orthorhombic Sc2ZrN in #71, (0 0 1) facet
functional: DFT-r2SCAN
work function: 3.3 eV

orthorhombic TiMoB2 in #38
functional: DFT-r2SCAN
density: 6.70 g/cm³
energy above competing phases: -16 meV/atom
cohesive energy: 6.54 eV/atom
states at Fermi level: 0.17 per eV per atom

monoclinic WO2(SO4) in #14
functional: HSE06+D3
formation energy: -1.6 eV/atom

Sc8In23MoS47Cl in P1
functional: DFT-r2SCAN
density: 4.37 g/cm³
energy above competing phases: 65 meV/atom
cohesive energy: 3.99 eV/atom
states at Fermi level: 0.15 per eV per atom

orthorhombic Sr2Bi2O7 in #74, (1 2 1) facet
functional: DFT-r2SCAN
remark: may be polar
surface energy: 1.0 J/m2

cubic CaIn3 in #221
functional: MS2
volume: 25 Å³/atom

orthorhombic Sc2GeO5 in #62
functional: DFT-HSE06
formation energy: -2.9 eV/atom

Sr3Pu2O7 in Cmc21
functional: r2SCAN+rVV10
remark: the magnetic order is undecided
net magnetic moment: 0.7 μB/atom

monoclinic Ta8MoN15 in #12
functional: DFT-r2SCAN
bulk modulus: 251 GPa

Ti2FePd in Fm-3m, (211) surface
functional: DFT-r2SCAN
work function: 3.8 eV

cubic Zr6Ta2C7 in #225
functional: DFT-r2SCAN
density: 8.32 g/cm³
energy above competing phases: 64 meV/atom
cohesive energy: 7.77 eV/atom
states at Fermi level: 0.35 per eV per atom

tetragonal ordered ReGa0.5Al0.5Si in #99
functional: DFT-r2SCAN
density: 10.75 g/cm³
energy above competing phases: -6 meV/atom
cohesive energy: 5.57 eV/atom

tetragonal Lu2MgPd2 in #127
functional: DFT-r2SCAN
calculated band gap: 0.0 eV

Ti8O2N3 in C2/m, (110) surface
functional: DFT-r2SCAN
work function: 3.6 eV

SrNi2Ge2 in I4/mmm, (001) surface, no spin
functional: DFT-PBEsol
surface energy: 1.1 J/m2

Mg3ZnO4 in Pmn21
functional: r2SCAN+U, scaled to measurement
energy of Mn²⁺'s emission from r2SCAN+U: 2.42 eV